Calculated properties

With r²SCAN+DMFT at 600 K with a fixed double counting, paramagnetic, we obtain for Co2PdAl4 (space group I4/mmm, tetragonal) (double counting: fixed, kelvin: 600) a paramagnetic DMFT band gap of 0.0 eV and a maximum single-axis long-lived local moment of the paramagnetic phase from DMFT of 0.22 μ_B.
Calculations on Ni2Ti3N3 (space group I4/mmm, tetragonal) (double counting: fixed, bands: r2scan, kelvin: 600) with r²SCAN+DMFT at 600 K with a fixed double counting, paramagnetic yield a paramagnetic DMFT band gap of 0.0 eV, a mass renormalisation factor within DMFT of 1.45, a DMFT-calculated electronic heat capacity coefficient per f.u. of 19.8 mJ/(mol K²), a maximum single-axis long-lived local moment of the paramagnetic phase from DMFT of 0.20 μ_B and a largest equal-time local moment ⟨m_z²⟩^(1/2) from dynamical mean-field theory (DMFT) of 1.46 μ_B.
Calculations on TiCrMnC (space group P4/nmm, tetragonal) (double counting: fixed, bands: r2scan, kelvin: 600) with r²SCAN+DMFT at 600 K with a fixed double counting, paramagnetic yield a paramagnetic DMFT band gap of 0.0 eV, a maximum single-axis long-lived local moment of the paramagnetic phase from DMFT of 1.76 μ_B and a largest equal-time local moment ⟨m_z²⟩^(1/2) from dynamical mean-field theory (DMFT) of 2.68 μ_B.
With r²SCAN+DMFT at 600 K with a fixed double counting, paramagnetic, we obtain for Ti3C2 MXene (space group P6_3/mmc, hexagonal) a paramagnetic DMFT band gap of 0.0 eV, a mass renormalisation factor within DMFT of 1.12, a DMFT-calculated electronic heat capacity coefficient per f.u. of 3.5 mJ/(mol K²), an equal-time local moment from DMFT of 1.53 μ_B and a DMFT local moment m_loc on long timescales of 0.07 μ_B.
Calculations on TiNbMn4 (space group P6_3mc, hexagonal) (double counting: fixed, bands: r2scan, kelvin: 600) with r²SCAN+DMFT at 600 K with a fixed double counting, paramagnetic yield a paramagnetic DMFT band gap of 0.0 eV, a maximum single-axis long-lived local moment of the paramagnetic phase from DMFT of 0.83 μ_B and a largest equal-time local moment ⟨m_z²⟩^(1/2) from dynamical mean-field theory (DMFT) of 2.21 μ_B.
With r²SCAN+DMFT at 600 K with a fixed double counting, paramagnetic, we obtain for Sc2TiMnRh2 (space group P-3m1, trigonal) (double counting: fixed, bands: r2scan, kelvin: 600) a paramagnetic DMFT band gap of 0.0 eV, a maximum single-axis long-lived local moment of the paramagnetic phase from DMFT of 0.98 μ_B and a largest equal-time local moment ⟨m_z²⟩^(1/2) from dynamical mean-field theory (DMFT) of 2.01 μ_B.
With r²SCAN+DMFT at 600 K with a fixed double counting, paramagnetic, we obtain for Co8Sn (space group I4/mmm, tetragonal) (double counting: fixed, bands: r2scan, kelvin: 600) a paramagnetic DMFT band gap of 0.0 eV, a maximum single-axis long-lived local moment of the paramagnetic phase from DMFT of 0.55 μ_B and a largest equal-time local moment ⟨m_z²⟩^(1/2) from dynamical mean-field theory (DMFT) of 1.51 μ_B.
Calculations on Mn3B2N (space group Cmmm, orthorhombic) (double counting: fixed, bands: pbesol, kelvin: 600) with PBEsol+DMFT at 600 K with a fixed double counting, paramagnetic yield a paramagnetic DMFT band gap of 0.0 eV, a DMFT local moment m_loc on long timescales of 2.99 μ_B and a largest equal-time local moment ⟨m_z²⟩^(1/2) from dynamical mean-field theory (DMFT) of 3.32 μ_B.
Calculations on Zr2Mn3Bi (space group P6_3/mmc, hexagonal) (double counting: fixed, bands: pbesol, kelvin: 600) with PBEsol+DMFT at 600 K with a fixed double counting, paramagnetic yield a paramagnetic DMFT band gap of 0.0 eV, a maximum single-axis long-lived local moment of the paramagnetic phase from DMFT of 2.76 μ_B and a largest equal-time local moment ⟨m_z²⟩^(1/2) from dynamical mean-field theory (DMFT) of 3.19 μ_B.
With PBEsol+DMFT at 600 K with a fixed double counting, paramagnetic, we obtain for La2TiN3 (space group Immm, orthorhombic) a paramagnetic DMFT band gap of 0.0 eV, a mass renormalisation factor within DMFT of 1.14, a DMFT-calculated electronic heat capacity coefficient per f.u. of 2.2 mJ/(mol K²), a largest equal-time local moment ⟨m_z²⟩^(1/2) from dynamical mean-field theory (DMFT) of 1.42 μ_B and a maximum single-axis long-lived local moment of the paramagnetic phase from DMFT of 0.11 μ_B.
Calculations on CoNiAs (space group Amm2, orthorhombic) (double counting: fixed, bands: r2scan, kelvin: 600) with r²SCAN+DMFT at 600 K with a fixed double counting, paramagnetic yield a paramagnetic DMFT band gap of 0.0 eV, a maximum single-axis long-lived local moment of the paramagnetic phase from DMFT of 0.29 μ_B and a largest equal-time local moment ⟨m_z²⟩^(1/2) from dynamical mean-field theory (DMFT) of 1.45 μ_B.
With PBEsol+DMFT at 600 K with a fixed double counting, paramagnetic, we obtain for Fe7Al8 (space group C2/m, monoclinic) a paramagnetic DMFT band gap of 0.0 eV, a largest equal-time local moment ⟨m_z²⟩^(1/2) from dynamical mean-field theory (DMFT) of 2.12 μ_B and a maximum single-axis long-lived local moment of the paramagnetic phase from DMFT of 1.46 μ_B.
Calculations on Mg6FeRu3 (space group R32) (double counting: fixed, bands: pbesol, kelvin: 600) with PBEsol+DMFT at 600 K with a fixed double counting, paramagnetic yield a paramagnetic DMFT band gap of 0.0 eV, a mass renormalisation factor within DMFT of 1.70, a DMFT-calculated electronic heat capacity coefficient per f.u. of 27.9 mJ/(mol K²), a maximum single-axis long-lived local moment of the paramagnetic phase from DMFT of 1.30 μ_B and a largest equal-time local moment ⟨m_z²⟩^(1/2) from dynamical mean-field theory (DMFT) of 2.14 μ_B.
With PBEsol+DMFT at 600 K with a fixed double counting, paramagnetic, we obtain for Ti15Mn8Co8Ga (space group F-43m, cubic) (double counting: fixed, bands: pbesol, kelvin: 600) a paramagnetic DMFT band gap of 0.0 eV, a mass renormalisation factor within DMFT of 1.26, a DMFT-calculated electronic heat capacity coefficient per f.u. of 18.9 mJ/(mol K²), a DMFT local moment m_loc on long timescales of 0.13 μ_B and a largest equal-time local moment ⟨m_z²⟩^(1/2) from dynamical mean-field theory (DMFT) of 1.81 μ_B.
Calculations on Co7Ge (space group Cmcm, orthorhombic) (double counting: fixed, bands: r2scan, kelvin: 600) with r²SCAN+DMFT at 600 K with a fixed double counting, paramagnetic yield a paramagnetic DMFT band gap of 0.0 eV, a maximum single-axis long-lived local moment of the paramagnetic phase from DMFT of 0.86 μ_B and a largest equal-time local moment ⟨m_z²⟩^(1/2) from dynamical mean-field theory (DMFT) of 1.59 μ_B.
Calculations on Mn2Al5 (space group P6_3/mmc, hexagonal) (double counting: fixed, bands: pbesol, kelvin: 600) with PBEsol+DMFT at 600 K with a fixed double counting, paramagnetic yield a paramagnetic DMFT band gap of 0.0 eV, a maximum single-axis long-lived local moment of the paramagnetic phase from DMFT of 1.63 μ_B and a largest equal-time local moment ⟨m_z²⟩^(1/2) from dynamical mean-field theory (DMFT) of 2.41 μ_B.
With r²SCAN+DMFT at 600 K with a fixed double counting, paramagnetic, we obtain for Hf2FeAl3 (space group Pmna) (double counting: fixed, kelvin: 600) a paramagnetic DMFT band gap of 0.0 eV.
Calculations on NiPd6TlH2 (space group P4/mmm, tetragonal) (double counting: fixed, bands: r2scan, kelvin: 600) with r²SCAN+DMFT at 600 K with a fixed double counting, paramagnetic yield a paramagnetic DMFT band gap of 0.0 eV, a maximum single-axis long-lived local moment of the paramagnetic phase from DMFT of 0.75 μ_B and a largest equal-time local moment ⟨m_z²⟩^(1/2) from dynamical mean-field theory (DMFT) of 1.06 μ_B.
With PBEsol+DMFT at 300 K with a fixed double counting, paramagnetic, we obtain for Lu2Fe4GeSiC2 (space group Amm2, orthorhombic) (double counting: fixed, bands: pbesol, kelvin: 300) a paramagnetic DMFT band gap of 0.0 eV, a mass renormalisation factor within DMFT of 2.09, a DMFT-calculated electronic heat capacity coefficient per f.u. of 68.7 mJ/(mol K²), a maximum single-axis long-lived local moment of the paramagnetic phase from DMFT of 0.52 μ_B and a largest equal-time local moment ⟨m_z²⟩^(1/2) from dynamical mean-field theory (DMFT) of 1.84 μ_B.
With PBEsol+DMFT at 600 K, paramagnetic, we obtain for BaVO3 (space group P63/mmc) (double counting: following, bands: pbesol, kelvin: 600) a paramagnetic DMFT band gap of 0.0 eV, a mass renormalisation factor within DMFT of 1.86, a DMFT-calculated electronic heat capacity coefficient per f.u. of 13.3 mJ/(mol K²), a maximum single-axis long-lived local moment of the paramagnetic phase from DMFT of 0.57 μ_B and a largest equal-time local moment ⟨m_z²⟩^(1/2) from dynamical mean-field theory (DMFT) of 1.59 μ_B.
With r²SCAN+DMFT at 600 K with a fixed double counting, paramagnetic, we obtain for CsCl-type FeRh (double counting: fixed, bands: r2scan, kelvin: 600) a paramagnetic DMFT band gap of 0.0 eV, a maximum single-axis long-lived local moment of the paramagnetic phase from DMFT of 2.79 μ_B and a largest equal-time local moment ⟨m_z²⟩^(1/2) from dynamical mean-field theory (DMFT) of 2.96 μ_B.
Measurements on BaFe2As2 (phase not stated) find a band gap of 0 eV (a metal, no gap). With r²SCAN+DMFT at 600 K with a fixed double counting, paramagnetic, we obtain for tetragonal BaFe2As2 (space group I4/mmm) (double counting: fixed, bands: r2scan, kelvin: 600) a paramagnetic DMFT band gap of 0.0 eV, a maximum single-axis long-lived local moment of the paramagnetic phase from DMFT of 0.48 μ_B and a largest equal-time local moment ⟨m_z²⟩^(1/2) from dynamical mean-field theory (DMFT) of 1.85 μ_B.
With r²SCAN+DMFT at 600 K with J = 0.66 eV and a fixed double counting, paramagnetic, we obtain for Mo2MnB2 (space group P4/mbm, tetragonal) (j: 0.66, double counting: fixed, bands: r2scan, kelvin: 600) a paramagnetic DMFT band gap of 0.0 eV, a maximum single-axis long-lived local moment of the paramagnetic phase from DMFT of 1.41 μ_B and a largest equal-time local moment ⟨m_z²⟩^(1/2) from dynamical mean-field theory (DMFT) of 2.25 μ_B.
With PBEsol+DMFT at 600 K with a fixed double counting, paramagnetic, we obtain for Zr2Ti2N3 (space group C2/m, monoclinic) a paramagnetic DMFT band gap of 0.0 eV, a mass renormalisation factor within DMFT of 1.11, a DMFT-calculated electronic heat capacity coefficient per f.u. of 9.1 mJ/(mol K²), a largest equal-time local moment ⟨m_z²⟩^(1/2) from dynamical mean-field theory (DMFT) of 1.52 μ_B and a maximum single-axis long-lived local moment of the paramagnetic phase from DMFT of 0.09 μ_B.